Calculated properties

GGA-PBEsol gives the (101) surface of tetragonal FIRb (space group I4/mmm, tetragonal) (t_film = 8.1 Å) an EA of 2.69 eV.
HSE predicts that the (010) surface of SrZnSn2 (space group P21/m) (13.5 Å film) has a density of electronic states g(E) within roughly 0.2 eV on either side of the Fermi level of 0.267 states/eV per atom.
HSEsol predicts that the (110) surface of InCu3O2 (space group Cmce) (6.9 Å film) has a calculated bandgap of 1.04 eV.
r2SCAN+SOC gives the (010) surface of orthorhombic Bi7La3 (space group Cmmm, orthorhombic) (t_film = 13.1 Å) a calculated bandgap of 0.00 eV.
GGA-PBEsol predicts that rhombohedral Al3Cu4InLa3 (space group R3m, rhombohedral) has a calculated bandgap of 0.00 eV.
HSE gives ilmenite CdSnO3 (space group R-3) an average volume per atom of 13.1 Å³ per atom.
DFT-LDA predicts that orthorhombic Au3Sb2 (space group Pbam, orthorhombic) (remark: doubtful) has a density of electronic states g(E) within roughly 0.2 eV on either side of the Fermi level of 0.378 states/eV per atom.
rev-vdW-DF2 predicts that Te substituting for Se (site 3 of 3) in TiMo3S5Se3 (space group P3m1) (1 in 9) has a density of electronic states g(E) within roughly 0.4 eV on either side of the Fermi level of 0.171 states/eV per atom.
HISS predicts that the (100) surface of Li4CuNCl2 (space group Immm) (9.0 Å film) has an ionization potential (IP) of 3.63 eV.
GGA-PBEsol gives rhombohedral V7Zn (space group R-3m, rhombohedral) a density of electronic states g(E) within roughly 0.4 eV on either side of the Fermi level of 1.190 states/eV per atom.
r2SCAN+rVV10 gives the (001) surface of monoclinic BiO3Sc (space group P21/c, monoclinic) (t_film = 15.0 Å) a calculated bandgap of 3.23 eV.
r²SCAN predicts that Ca substituting for Sr in SrPdSb (space group I41md) (1 in 10) has a substitution energy E_sub of 0.25 eV.
r²SCAN gives a neutral Cu-on-Si antisite defect (Cu_Si) (site 3 of 3) in tetragonal Ca2Cu4PSi3 (space group P4mm, tetragonal) (40-atom supercell) an average outward breathing displacement of the defect's nearest neighbours of 0.062 angstrom and a largest host-atom relaxation distance of 0.074 angstrom.
WC gives Bi substituting for Hg (Bi_Hg) in rhombohedral HgO2Sr (space group R-3m, rhombohedral) (sublattice concentration 1/7) a net spin magnetic moment per cell of 1 μB and a maximum site-projected spin moment of 0.459 μB.
GGA-PBEsol gives a neutral Zr-on-Sn antisite in a sheet of ZrTiSnS6 (36-atom cell) an EA of 5.83 eV.
r²SCAN predicts that neutral interstitial Li (Li_i) in trigonal Br6GeSbTl (space group P312, trigonal) (27-atom supercell) has a net spin magnetic moment per cell of 1 μB and a maximum site-projected spin moment of 0.127 μB.